* amino-functionalized (001) facet of monoclinic-phase HfO2, carrying 3.8 NH2 bridges and 3.8 OH bridges per nm², surface O atom (bonded to 3 Hf; 1.8 Å below the surface's top heavy atom; one of 4 alike): r2SCAN+rVV10 (remark: the surface is metastable, as it has a lower form) smallest bonded O–Hf distance 2.05 Å, longest O–Hf bond 2.22 Å